First-principles data

We ran hybrid DFT (HSE06) on orthorhombic MgB12C2 and found that its computed minimum direct band gap is 3.11 eV.